According to r2SCAN+rVV10, K on the Ga site in zincblende gallium antimonide has a Bader charge of the K atom (defect charge 0) of 0.71 e, a Bader charge of the K atom (defect charge -1) of 0.71 e and a Bader charge of the K atom (defect charge -2) of 0.70 e.
According to DFT-r2SCAN, interstitial K in bixbyite dysprosium oxide has a Bader charge of the K atom (defect charge +1) of 0.73 e.
According to r2SCAN+rVV10, interstitial K in wurtzite CdSe (P63mc) has a Bader charge of the K atom (defect charge +1) of 0.72 e.
At the DFT-r2SCAN level, K on the Y site in rhombohedral yttrium oxyfluoride (R-3m) (remark: this charge state isn't settled) shows a Bader charge of the K atom (defect charge +3) of 0.87 e.